Simulation summary

r2SCAN+rVV10 predicts that SiHCl₃ over fluorinated c-In₂O₃(111) (bixbyite, 3.4 F_br per nm²) (0.56 intact molecules per nm²) (remark: at best metastable, as a reacted form is lower in r2SCAN+rVV10) has a shortest bond from adsorbate Cl to surface In of 2.81 angstrom, a shortest bond from adsorbate H to surface In of 1.93 angstrom, a shortest bond from adsorbate Si to surface O of 1.69 angstrom, a largest adsorption-induced change in Si-Cl bond length of 0.165 angstrom and a largest adsorption-induced change in Si-H bond length of 0.156 angstrom.